Compound  Space group  System  Functional  Remark  Result
bare monoclinic HfO2(-111)  -  etch step *HfF + HF(g) → *HfF-F + H (on 1 O) (HF splitting its H-F bond; once the site has reacted with 1 HF), 1.31 nm² cell  ωB97M-V//r2SCAN+rVV10  not checked against measurements; a higher saddle may lie on the way; the saddle covers only a later part of the step; the saddle covers only part of the step  reverse activation energy 0.07 eV
hydroxylated monoclinic ZrO2(-111), with 4.5 bridging OH per nm²  -  reaction OH* + aniline → NHPh* + H2O, 1.33 nm² cell, gas at 10 Pa  transition-state theory on ωB97M-V//r2SCAN+rVV10  r2SCAN+rVV10 missed its lab check on sticking probabilities  decadic logarithm of the reverse reaction rate constant, k in s⁻¹, at 250 °C 12.8; log10 of the reaction probability at 250 °C -0.9
methylated amorphous SiO₂ with 2.8 Si-CH₃/nm² and 1.4 OH/nm² (model of SiOCH)  -  reaction OH* + MeSO3H → O3SMe* + H2O (MeSO3H = methanesulfonic acid), lateral cell area: 1.45 nm²  r2SCAN+rVV10  one patch of a glass that a learned potential made; the saddle covers only part of the step; the slab may have a lower form  H–O separation at the saddle point for the bond that forms 0.97 angstrom; Si–O separation at the saddle point for the bond that forms 1.69 angstrom; d_TS(O–H) of the bond cleaved in the reaction 1.83 angstrom; d_TS(Si–O) of the bond cleaved in the reaction 2.32 angstrom; minimum possible magnitude of the transition state's imaginary frequency 135 cm-1; zero-point vibrational energy (ZPVE) correction to the transition-state energy vs separated reactants 0.06 eV
a-Si₃N₄ slab terminated by NH₂ (4.3 nm⁻²) and NH (4.3 nm⁻²)  -  MoCl5 adsorbed on a full inhibitor layer of methanesulfonic acid (bound by MeSO3H + NH2* → CH3SO3* + NH3; 3.4 per nm²), less one molecule per cell,, lateral cell area: 1.16 nm²  optB88-vdW//r2SCAN+rVV10  not checked against measurements; one patch of a glass that a learned potential made; the slab has a lower form  E_ads of the molecule (negative = bound) -1.18 eV
initially bare Pd(111), after adsorbing 11.4 H per nm²  -  removal of one surface atom as Pd(g), 0.79 nm² cell  RPBE//r2SCAN+rVV10  not checked against measurements; an upper bound; its electronic state is in doubt; r2SCAN+rVV10's magnetism here may be an artefact  E_rem, lowest value among the sites found, any ligands sourced from the surface 3.90 eV
rock-salt MgO  -  P(O) defect, μ_tot(q = +1) = 2 μB, μ_tot(q = 0) = 1 μB  DD-r2SCAN  the carrier changes its orbital on the way; from an extrapolated curve; such barriers missed their lab check, and real ones can be far lower  classical hole capture barrier at charge 0 from the configuration coordinate diagram 0.99 eV
gas-phase dissociation SiMe2(SiH3)⁺ → SiMe(SiH3)⁺ + CH3  -  -  ωB97M-V//ωB97X-D3(BJ)  not checked against measurements  E_diss at 0 K 4.03 eV
Pt  Fm3̄m  H adatom on the (111) surface, H adsorbed in a threefold fcc hollow at the close-packed B step (triangular microfacet), coordinated to 2 edge and 1 terrace Pt, one adsorbate every 8.3 Å along the step, unreconstructed stepped (332) with 12.8 Å wide terraces  PBEsol  -  z − z(unrelaxed step edge) 0.85 angstrom; lateral distance from the unrelaxed step edge (positive towards the lower terrace) -0.84 angstrom; shortest H-Pt interatomic distance 1.84 angstrom